First-principles data

At the r2SCAN+D3(BJ) level, CCl2F2 (Fdd2) (at 4 GPa) shows a calculated smallest direct gap of 6.052 eV.
At the MACE-MPA-0 (machine-learned potential) level, Ta4VTi5 (P4/mmm) shows a lowest optical phonon at the zone centre (negative if imaginary) of 34.12 cm⁻¹.